Simulation summary

Mg2ZnTe3 in Cc
functional: r2SCAN+rVV10 shifted to the HSE06 gap
zero-frequency electronic refractive index: 2.42
high-frequency dielectric constant: 5.84
refractive index at a wavelength of 589 nm: 2.59
long-wavelength birefringence: 0.005
birefringence (λ = 589 nm): 0.010
Abbe value: 10